atomic hydrogen adsorbed on molybdenum (110) with PF₃ preadsorbed at 3.6 per nm², surface cell area 1.12 nm² by rev-vdW-DF2 => shortest bond from adsorbate H to surface Mo 1.94 Å
cyclo[CH₂CH₂CH₂CH₂CH₂CH₂] adsorbed on the mixed Mo/Si termination of tetragonal-phase MoSi₂(110) by rev-vdW-DF2 => shortest bond from adsorbate H to surface Mo 2.09 Å, C-C bond length within the adsorbate 1.53 Å